Relaxed structures from a DFT study of N on C's site at the Si core of the 90° Shockley partial in SiC (F-43m)

They can include metastable forms and reference structures, such as a clean host or a free molecule. Learned potentials proposed many of the starting structures, and made any amorphous part.

The defect in the dipole's cell (C287NSi288, charge +1), relaxed in r2SCAN:
576
Lattice="15.0888 -15.1411 0.0158 16.9147 15.1411 -0.0209 0 0 12.3218" pbc="T T T"
Si 17.457 -12.285 0.012
C 12.054 -10.413 0.01
Si 13.836 -9.778 0.009
C 8.443 -7.88 0.016
C 13.823 -7.881 0.006
Si 15.608 -7.255 0.006
C 15.645 -5.363 0.005
C 20.928 -5.382 0.006
Si 22.7 -4.787 0.022
Si 6.599 -4.697 0.011
Si 17.433 -4.735 0.003
C 22.754 -2.902 0.024
C 27.845 -2.917 0.007
C 6.523 -2.804 0.006
C 17.539 -2.845 0.001
Si 2.873 -2.197 0.011
Si 14.037 -2.201 0.001
C 2.616 -0.309 0.032
C 14.295 -0.314 0.002
Si 0.809 0.322 0.004
Si 6.048 0.359 0.018
C 16.272 2.21 -0.002
C 27.268 2.158 0.005
N 11.075 2.353 -0.002
Si 18.08 2.843 -0.006
Si 29.044 2.83 -0.006
Si 12.837 2.906 0.002
C 18.151 4.733 0
C 23.548 4.683 0.028
C 12.852 4.751 0.006
Si 25.351 5.331 0.004
Si 14.631 5.376 0.003
Si 19.95 5.355 0.005
C 9.342 7.239 -0.003
C 14.631 7.25 0.006
C 19.965 7.253 0.002
Si 11.105 7.854 0.019
Si 16.4 7.887 0
Si 21.755 7.887 0.007
C 11.082 9.713 0.047
C 16.361 9.772 -0.004
C 21.73 9.79 -0.004
Si 12.828 10.356 0.005
Si 18.126 10.408 -0.007
C 18.03 12.297 -0.015
Si 14.471 12.908 -0.018
Si 10.9 0.497 0.139
Si 23.544 2.756 0.065
Si 24.524 -2.324 0.17
C 25.057 -0.5 0.606
Si 8.805 0.512 1.166
C 26.591 -0.493 1.316
C 9.409 -2.73 1.447
C 13.053 -12.934 1.546
C 14.739 -10.405 1.549
C 20.032 -10.368 1.53
Si 16.506 -9.771 1.548
C 11.13 -7.885 1.547
C 16.492 -7.884 1.545
C 21.777 -7.883 1.538
Si 12.93 -7.253 1.548
Si 18.262 -7.251 1.544
Si 23.545 -7.293 1.55
C 18.293 -5.369 1.544
C 7.55 -5.296 1.547
C 12.966 -5.349 1.547
Si 20.068 -4.754 1.546
Si 9.366 -4.664 1.507
Si 14.773 -4.731 1.546
C 20.15 -2.87 1.54
C 14.879 -2.836 1.547
Si 11.332 -2.154 1.521
Si 16.699 -2.206 1.539
C 22.172 -0.383 1.489
C 16.936 -0.318 1.526
Si 18.763 0.31 1.498
Si 30.173 0.312 1.511
C 3.262 2.228 1.533
C 13.624 2.218 1.533
C 18.957 2.199 1.528
C 8.463 2.328 1.454
Si 20.795 2.804 1.533
Si 4.981 2.904 1.517
Si 15.424 2.853 1.537
Si 10.19 2.953 1.544
C 15.491 4.736 1.542
C 20.845 4.709 1.542
C 26.244 4.668 1.539
C 10.229 4.781 1.525
Si 6.693 5.405 1.508
Si 17.276 5.369 1.54
C 17.289 7.258 1.541
C 22.667 7.253 1.549
Si 13.749 7.875 1.548
Si 19.071 7.891 1.54
C 13.713 9.749 1.548
C 19.04 9.787 1.536
Si 15.463 10.396 1.537
Si 20.82 10.43 1.535
C 15.37 12.28 1.524
Si 17.108 12.93 1.524
C 16.887 14.821 1.519
Si 14.814 -12.295 1.55
Si 11.131 -9.803 1.552
Si 7.544 -7.232 1.559
C 23.544 -5.448 1.559
Si 25.292 -4.837 1.625
C 3.824 -2.813 1.555
Si 21.926 -2.273 1.554
Si 26.966 -2.329 1.555
Si 5.607 -2.146 1.568
C 5.337 -0.258 1.613
C 11.752 -0.279 1.578
Si 3.478 0.343 1.564
Si 13.506 0.323 1.556
Si 26.269 2.728 1.552
Si 22.654 5.329 1.567
Si 11.994 5.387 1.551
C 11.989 7.241 1.556
C 25.264 -2.996 1.715
C 24.383 2.108 1.656
Si 23.921 0.232 1.869
C 9.095 -0.272 2.885
Si 8.597 -2.106 3.019
C 29.278 -0.336 3.011
Si 21.342 0.268 3.019
Si 27.402 0.265 2.964
C 11.018 2.237 3.044
Si 7.578 2.952 3.019
C 7.583 4.802 3.04
C 15.716 -12.926 3.089
Si 17.464 -12.286 3.093
C 12.051 -10.421 3.089
C 17.396 -10.402 3.087
Si 13.834 -9.781 3.088
Si 19.149 -9.76 3.082
C 8.442 -7.883 3.096
C 13.823 -7.885 3.086
C 19.133 -7.889 3.083
Si 15.608 -7.256 3.085
Si 20.895 -7.274 3.081
Si 10.236 -7.231 3.084
C 15.646 -5.365 3.084
C 20.905 -5.418 3.085
C 10.256 -5.3 3.07
Si 22.67 -4.846 3.092
Si 12.079 -4.702 3.085
Si 17.433 -4.736 3.083
Si 6.652 -4.639 3.093
C 22.677 -3.021 3.089
C 27.848 -2.903 3.102
C 12.161 -2.795 3.092
C 17.536 -2.848 3.08
C 6.647 -2.667 3.091
Si 2.866 -2.198 3.089
Si 14.025 -2.192 3.09
Si 19.327 -2.224 3.077
C 2.624 -0.307 3.088
C 14.293 -0.306 3.109
C 19.546 -0.336 3.056
Si 0.821 0.323 3.071
Si 10.862 0.345 3.094
Si 16.105 0.322 3.085
C 16.276 2.211 3.075
C 21.657 2.156 3.096
C 27.243 2.164 3.065
C 5.829 2.35 3.065
Si 18.085 2.841 3.071
Si 29.033 2.82 3.061
Si 12.793 2.861 3.081
C 12.847 4.736 3.084
C 18.156 4.735 3.078
C 23.545 4.682 3.128
Si 25.352 5.328 3.086
Si 9.343 5.397 3.075
Si 14.622 5.367 3.084
Si 19.957 5.358 3.082
C 9.342 7.246 3.078
C 14.629 7.245 3.085
C 19.976 7.264 3.08
Si 11.109 7.849 3.103
Si 16.397 7.884 3.081
Si 21.771 7.905 3.085
C 11.092 9.698 3.129
C 16.36 9.77 3.077
C 21.762 9.83 3.075
Si 12.828 10.359 3.095
Si 18.124 10.407 3.074
C 18.025 12.296 3.064
Si 14.465 12.918 3.056
Si 6.011 0.498 3.216
Si 23.533 2.757 3.186
Si 24.358 -2.348 3.267
C 23.844 -0.514 3.732
Si 8.105 0.509 4.249
C 22.305 -0.503 4.405
C 26.733 -0.38 4.548
C 8.441 2.319 4.548
C 13.039 -12.938 4.623
Si 14.809 -12.3 4.628
C 14.735 -10.408 4.629
C 20.032 -10.365 4.63
Si 11.149 -9.78 4.629
Si 16.504 -9.774 4.628
C 11.14 -7.871 4.623
C 16.489 -7.887 4.626
C 21.78 -7.882 4.621
Si 18.259 -7.255 4.623
Si 23.548 -7.285 4.637
Si 7.543 -7.233 4.637
Si 12.935 -7.247 4.624
C 18.288 -5.376 4.624
C 23.547 -5.432 4.644
C 7.549 -5.3 4.632
C 12.97 -5.347 4.621
Si 20.061 -4.768 4.623
Si 9.363 -4.664 4.622
Si 14.775 -4.729 4.624
C 20.136 -2.894 4.621
C 3.807 -2.831 4.623
C 14.884 -2.839 4.623
C 9.401 -2.731 4.617
Si 21.908 -2.33 4.612
Si 26.96 -2.272 4.632
Si 16.699 -2.205 4.621
Si 5.574 -2.146 4.628
C 16.937 -0.318 4.62
Si 3.417 0.335 4.647
Si 13.437 0.34 4.648
Si 18.742 0.314 4.602
Si 30.153 0.31 4.571
C 3.257 2.229 4.621
C 13.633 2.222 4.619
C 18.944 2.205 4.616
Si 15.423 2.849 4.617
Si 20.774 2.819 4.62
Si 26.339 2.808 4.637
Si 4.98 2.909 4.62
Si 10.192 2.904 4.598
C 15.492 4.735 4.621
C 20.838 4.72 4.627
C 26.279 4.713 4.622
C 10.218 4.766 4.607
Si 22.647 5.341 4.649
Si 6.698 5.401 4.595
Si 11.986 5.374 4.628
Si 17.276 5.367 4.619
C 11.988 7.236 4.638
C 17.289 7.256 4.62
C 22.664 7.259 4.63
Si 13.749 7.87 4.628
Si 19.07 7.887 4.62
C 13.717 9.742 4.628
C 19.037 9.78 4.613
Si 15.463 10.398 4.616
Si 20.815 10.421 4.614
C 15.37 12.286 4.602
Si 17.11 12.932 4.602
C 16.889 14.825 4.584
Si 25.302 -4.826 4.684
C 25.279 -2.975 4.74
Si 11.292 -2.154 4.651
C 5.164 -0.282 4.682
C 11.574 -0.266 4.693
C 24.557 2.142 4.741
Si 24.988 0.259 4.954
C 7.826 -0.284 5.957
Si 21.514 0.259 6.048
C 10.271 -5.325 6.15
Si 8.318 -2.14 6.092
C 19.632 -0.338 6.103
C 29.361 -0.339 6.126
Si 27.567 0.264 6.082
C 21.687 2.157 6.138
C 5.877 2.255 6.145
Si 7.588 2.933 6.103
C 7.582 4.788 6.128
Si 9.344 5.388 6.147
C 18.031 12.299 6.146
Si 14.471 12.909 6.143
C 15.711 -12.926 6.171
Si 17.46 -12.285 6.173
C 12.054 -10.413 6.171
C 17.397 -10.398 6.169
Si 13.836 -9.777 6.17
Si 19.148 -9.744 6.163
C 8.442 -7.88 6.177
C 13.823 -7.879 6.167
C 19.139 -7.871 6.164
Si 15.608 -7.254 6.167
Si 20.907 -7.256 6.162
Si 10.24 -7.24 6.164
C 15.644 -5.362 6.166
C 20.929 -5.383 6.167
Si 22.702 -4.789 6.183
Si 6.6 -4.696 6.172
Si 12.089 -4.714 6.162
Si 17.433 -4.734 6.164
C 22.754 -2.904 6.185
C 27.846 -2.916 6.168
C 6.525 -2.803 6.166
C 12.193 -2.819 6.161
C 17.538 -2.844 6.162
Si 2.874 -2.196 6.172
Si 14.033 -2.197 6.163
Si 19.338 -2.221 6.153
C 2.617 -0.308 6.194
C 14.292 -0.312 6.164
Si 0.81 0.322 6.165
Si 16.093 0.323 6.152
Si 6.049 0.36 6.177
C 16.275 2.212 6.159
C 27.268 2.159 6.166
C 11.072 2.345 6.152
Si 18.079 2.844 6.155
Si 23.544 2.757 6.226
Si 29.044 2.831 6.155
Si 12.825 2.901 6.16
C 18.152 4.734 6.161
C 23.548 4.683 6.189
C 12.868 4.765 6.166
Si 25.351 5.332 6.165
Si 14.632 5.381 6.163
Si 19.951 5.355 6.165
C 9.342 7.239 6.158
C 14.637 7.256 6.167
C 19.966 7.254 6.163
Si 11.105 7.854 6.18
Si 16.402 7.89 6.161
Si 21.756 7.888 6.167
C 11.082 9.714 6.208
C 16.363 9.775 6.157
C 21.731 9.79 6.157
Si 12.828 10.357 6.166
Si 18.128 10.41 6.154
Si 24.524 -2.324 6.331
Si 10.913 0.5 6.298
C 25.057 -0.501 6.767
Si 8.813 0.501 7.324
C 26.591 -0.493 7.477
C 9.409 -2.73 7.609
C 22.172 -0.383 7.65
C 8.452 2.316 7.629
C 13.053 -12.934 7.707
Si 14.815 -12.294 7.711
C 14.739 -10.405 7.709
C 20.034 -10.369 7.693
Si 11.131 -9.803 7.713
Si 16.506 -9.771 7.708
C 11.13 -7.884 7.707
C 16.492 -7.884 7.706
C 21.779 -7.885 7.7
Si 12.929 -7.252 7.709
Si 18.262 -7.251 7.704
Si 23.548 -7.296 7.712
Si 7.544 -7.231 7.72
C 18.293 -5.369 7.704
C 23.545 -5.45 7.721
C 7.55 -5.296 7.708
C 12.965 -5.346 7.709
Si 20.068 -4.754 7.706
Si 9.366 -4.662 7.668
Si 14.772 -4.729 7.707
C 20.15 -2.87 7.7
C 3.825 -2.813 7.716
C 14.877 -2.834 7.709
Si 21.926 -2.273 7.714
Si 26.966 -2.329 7.716
Si 11.335 -2.151 7.687
Si 16.697 -2.204 7.7
Si 5.609 -2.146 7.729
C 16.934 -0.317 7.688
Si 3.48 0.343 7.725
Si 13.501 0.329 7.719
Si 18.762 0.311 7.659
Si 30.173 0.313 7.672
C 3.265 2.229 7.696
C 13.645 2.221 7.703
C 18.956 2.199 7.69
Si 26.269 2.728 7.713
Si 20.794 2.805 7.695
Si 4.985 2.904 7.679
Si 10.198 2.95 7.683
Si 15.425 2.852 7.701
C 15.495 4.737 7.703
C 20.845 4.71 7.704
C 26.243 4.668 7.7
C 10.222 4.794 7.7
Si 22.654 5.329 7.728
Si 6.697 5.401 7.669
Si 11.991 5.385 7.703
Si 17.276 5.37 7.701
C 11.99 7.244 7.717
C 17.29 7.26 7.702
C 22.667 7.253 7.71
Si 13.749 7.876 7.707
Si 19.072 7.892 7.701
C 13.714 9.75 7.709
C 19.041 9.787 7.697
Si 15.463 10.397 7.697
Si 20.82 10.431 7.696
C 15.371 12.281 7.685
Si 17.109 12.931 7.684
C 16.888 14.822 7.68
Si 25.293 -4.838 7.786
C 5.34 -0.257 7.775
C 11.756 -0.295 7.751
C 24.383 2.108 7.817
C 25.264 -2.996 7.876
Si 23.921 0.232 8.03
C 9.092 -0.278 9.054
Si 27.402 0.265 9.124
C 12.051 -10.421 9.249
C 17.396 -10.402 9.248
Si 13.834 -9.781 9.248
Si 19.149 -9.76 9.242
C 13.823 -7.885 9.247
C 19.133 -7.889 9.243
Si 15.608 -7.256 9.246
Si 20.895 -7.274 9.241
Si 10.236 -7.231 9.245
C 15.646 -5.365 9.245
C 20.905 -5.418 9.246
C 10.256 -5.299 9.232
Si 12.079 -4.701 9.25
Si 17.433 -4.736 9.244
C 17.536 -2.848 9.241
Si 2.866 -2.198 9.249
Si 19.327 -2.224 9.238
Si 8.597 -2.109 9.181
C 2.625 -0.307 9.249
C 19.546 -0.336 9.217
C 29.278 -0.336 9.172
Si 0.822 0.323 9.232
Si 10.859 0.345 9.247
Si 16.106 0.323 9.247
Si 21.342 0.268 9.179
C 11.019 2.238 9.234
C 16.275 2.212 9.242
C 27.243 2.164 9.225
C 5.831 2.35 9.234
Si 18.085 2.842 9.236
Si 29.033 2.82 9.221
Si 7.583 2.944 9.176
Si 12.792 2.862 9.231
C 12.847 4.736 9.244
C 18.156 4.735 9.24
C 7.584 4.796 9.207
Si 25.352 5.328 9.247
Si 9.342 5.396 9.233
Si 14.622 5.367 9.241
Si 19.957 5.358 9.243
C 9.342 7.246 9.248
C 14.629 7.245 9.246
C 19.976 7.264 9.241
Si 16.397 7.884 9.241
Si 21.771 7.905 9.246
C 16.36 9.77 9.238
C 21.762 9.829 9.236
Si 18.124 10.407 9.234
C 18.025 12.296 9.225
Si 14.465 12.917 9.217
C 15.716 -12.926 9.25
Si 17.465 -12.286 9.254
C 8.442 -7.883 9.257
Si 22.67 -4.847 9.253
Si 6.651 -4.64 9.254
C 22.677 -3.021 9.25
C 27.848 -2.903 9.263
C 12.161 -2.794 9.261
C 6.647 -2.669 9.253
Si 14.024 -2.191 9.252
C 14.293 -0.305 9.274
C 21.657 2.156 9.257
Si 23.533 2.757 9.346
C 23.545 4.682 9.289
Si 11.109 7.848 9.262
C 11.092 9.698 9.291
Si 12.828 10.359 9.255
Si 24.358 -2.348 9.428
Si 6.012 0.499 9.377
C 23.845 -0.514 9.893
Si 8.104 0.5 10.411
C 22.305 -0.503 10.565
C 26.733 -0.38 10.709
Si 30.152 0.31 10.731
C 8.457 2.311 10.728
Si 10.185 2.911 10.737
C 16.889 14.824 10.745
C 13.039 -12.938 10.783
Si 14.808 -12.3 10.789
C 14.735 -10.409 10.789
C 20.031 -10.364 10.792
Si 11.149 -9.781 10.79
Si 16.503 -9.774 10.788
C 11.14 -7.871 10.784
C 16.489 -7.887 10.787
C 21.779 -7.881 10.782
Si 18.258 -7.255 10.783
Si 23.546 -7.283 10.799
Si 7.543 -7.233 10.798
Si 12.935 -7.248 10.786
C 18.288 -5.376 10.785
C 23.546 -5.431 10.806
C 7.549 -5.3 10.794
C 12.971 -5.349 10.783
Si 20.061 -4.767 10.784
Si 25.301 -4.826 10.845
Si 9.363 -4.666 10.784
Si 14.776 -4.731 10.784
C 20.136 -2.894 10.781
C 3.807 -2.832 10.784
C 14.886 -2.84 10.784
C 9.4 -2.732 10.781
Si 21.908 -2.33 10.772
Si 26.96 -2.272 10.793
Si 11.288 -2.152 10.817
Si 16.701 -2.206 10.782
Si 5.573 -2.148 10.789
C 5.166 -0.283 10.844
C 16.939 -0.319 10.781
Si 3.418 0.334 10.808
Si 13.441 0.336 10.809
Si 18.744 0.314 10.763
C 3.256 2.228 10.784
C 13.61 2.222 10.791
C 18.946 2.204 10.778
Si 20.776 2.819 10.782
Si 26.339 2.807 10.798
Si 4.977 2.91 10.782
Si 15.421 2.85 10.782
C 15.488 4.734 10.783
C 20.838 4.72 10.788
C 26.279 4.712 10.783
C 10.225 4.753 10.783
Si 22.647 5.341 10.81
Si 6.695 5.403 10.754
Si 11.989 5.376 10.781
Si 17.276 5.366 10.78
C 11.987 7.233 10.8
C 17.287 7.255 10.781
C 22.664 7.259 10.791
Si 13.749 7.869 10.787
Si 19.07 7.886 10.781
C 13.716 9.74 10.789
C 19.036 9.779 10.774
Si 15.462 10.397 10.776
Si 20.814 10.421 10.775
C 15.369 12.286 10.763
Si 17.109 12.932 10.763
C 25.278 -2.975 10.901
C 11.569 -0.24 10.866
C 24.557 2.142 10.902
Si 24.988 0.259 11.115
C 7.831 -0.284 12.126
Si 21.515 0.259 12.209
Si 27.567 0.264 12.242
C 15.71 -12.926 12.332
C 17.395 -10.398 12.329
Si 19.146 -9.742 12.324
C 19.138 -7.87 12.325
Si 20.905 -7.254 12.323
Si 10.241 -7.241 12.325
C 10.272 -5.326 12.311
Si 12.09 -4.716 12.322
C 12.194 -2.818 12.321
Si 19.339 -2.222 12.314
Si 8.315 -2.144 12.255
C 19.634 -0.339 12.263
C 29.361 -0.339 12.287
Si 16.098 0.32 12.312
C 21.689 2.157 12.299
C 5.878 2.255 12.306
Si 7.581 2.941 12.262
C 7.579 4.791 12.288
Si 9.338 5.391 12.309
